DFT results

Formula	Space group	System	Method	Remark	Result
non-crystalline SiO2 carrying 4.1 OH per nm² of surface	-	N atom (in C3H9HfNO; bonded to 2 C and Hf) of the adsorbed product of the step (O)2Hf(NEtMe)2* + H2O → (O)2Hf(NEtMe)(OH)* + HNEtMe (earlier: Hf(NEtMe)4 binds at O-H and loses NEtMe as HNEtMe, then the grafted group loses NEtMe as HNEtMe to another O-H), coverage 0.69 per nm²	PBEsol ΔSCF on r2SCAN+rVV10 geometries	not checked against measurements; one small patch, and a learned potential made the glass; the surface is metastable, as it has a lower form; the product may have lower forms	N 1s core-level shift relative to N bonded to 2 C and one Hf in gas-phase Hf(NEtMe)4 0.58 eV
beta-Si3N4	P63/m	C on Si's site next to Ge on Si's site, charge 0, atom: N with 1 C at 1.50 Å, 1 Si at 1.76 Å and 1 Ge at 1.84 Å, 1.5 Å from the defect	r2SCAN ΔSCF	such values missed their lab check	ΔEB(N 1s) relative to the same site in the perfect lattice 0.57 eV; N 1s core-level binding energy shift relative to the average over N sites in the perfect crystal 0.26 eV; initial-state N 1s binding-energy shift with respect to the corresponding site in the pristine crystal 0.89 eV; final-state term of the N 1s CLS (referenced to the equivalent site in the defect-free bulk) -0.32 eV
wurtzite GaN	P63mc	Zn on Ga's site next to a vacancy of N, charge +2, atom: N with 3 Ga at 1.90 to 1.94 Å and 1 Zn at 1.94 Å, 1.9 Å from the defect	r2SCAN ΔSCF	such values missed their lab check	N 1s BE shift vs. pristine crystal 0.41 eV; N 1s BE shift due to initial-state effects, relative to the perfect lattice 0.45 eV; final-state contribution to the N 1s core-level shift relative to the perfect crystal -0.04 eV
HfO2(-111) (monoclinic, hydroxylated, 2.3 terminal OH nm⁻² + 2.3 bridging OH nm⁻²)	-	N atom (bonded to 3 H, and to Hf of the surface; donating an H bond to O) of intact adsorbed NH3, coverage 0.76 per nm²	PBEsol ΔSCF on r2SCAN+rVV10 geometries	not checked against measurements	N 1s chemical shift referenced to the nitrogen atom bonded to 3 H in the free NH3 molecule -0.53 eV
Si3N4 on the polar faces of GaN	-	N atom (bonded to 4 Ga at 1.95 to 1.98 Å; 1.2 Å into the GaN from the interface at the Ga face (0001) of GaN) in a stack	HSE06 ΔSCF	atoms' shifts narrowly missed their lab check; one small model of the interface	N 1s core-electron binding energy shift (ΔCEBE), with the GaN interior average set to zero 0.00 eV
wurtzite AlN	P63mc	Ge on N's site, charge -1, atom: N with 4 Al at 1.85 to 1.90 Å, 3.2 Å from the defect	HSE06 ΔSCF on r2SCAN geometries	such values missed their lab check	N 1s BE shift vs. pristine crystal -0.72 eV
H/Ru(0001) (1 ML, fcc hollow)	-	N atom (in C5H9N2, which has no bond to the surface; bonded to 3 C; one of 2 alike) of reacted 1,3-dimethylimidazol-2-ylidene (turned into C5H9N2 (with H from the slab, with no bond to the surface)), coverage 0.99 per nm²	PBEsol ΔSCF on r2SCAN+rVV10 geometries	not checked against measurements; other products may be lower; a charge-transfer final state, so the main line may lie higher	core-level N 1s binding-energy shift (relative to N bonded to 3 C in gaseous IMe, after adding the adsorbate-free surface's work function) 0.94 eV
Si(100)-(2×1), with one F on each dimer atom	-	N atom (bonded to 2 H and N; donating an H bond to F) of intact adsorbed N2H4, coverage 0.85 per nm²	r2SCAN ΔSCF on r2SCAN+rVV10 geometries	not checked against measurements	N 1s core-electron binding energy shift (ΔCEBE) relative to N bound to 2 H and N in an isolated N2H4 molecule 0.44 eV; initial-state contribution to the N 1s core-level shift relative to N bonded to 2 H and N in gas-phase N2H4 2.73 eV; final-state contribution to the N 1s core-level shift relative to N bonded to 2 H and N in gas-phase N2H4 -2.29 eV
diamond-cubic germanium	-	arsenic-nitrogen pair (As_Ge–N_Ge), at the measured lattice, charge 0, atom: N with 3 Ge at 1.94 to 1.95 Å, part of the defect	r2SCAN ΔSCF	such values missed their lab check; one k-point can split like atoms by about 0.3 eV	N 1s core-level binding energy shift relative to substitutional N on the Ge site in charge state -1 0.30 eV; initial-state component of the N 1s XPS chemical shift, referenced to nitrogen substituting for germanium in the -1 charge state 0.24 eV; final-state component of the N 1s CLS (vs. N_Ge with q = -1) 0.06 eV